Ga,P co-doped antipolar orthorhombic Pbca Hf0.5Zr0.5O2 with 9.38% Ga and 9.38% P on the cation sites, zero stress, one Hf13Zr13Ga3P3O64 special quasirandom structure (SQS) by r2SCAN+rVV10 → effective coordination number of P 3.9, mean bond length of P 1.565 Å, effective coordination number of O 2.8, mean bond length of O 2.005 Å